Task: estimate the DFT (LDA) result for Ru3Co2Cu [P3m1].
Answer: magnetic moment 0.49 μB/atom

Q: What does DFT-PBEsol give for Rh6CoNi [Pmma] (2 + 2 superlattice) (remark: doubtful)?
A: The magnetic moment is 0.56 μB/atom.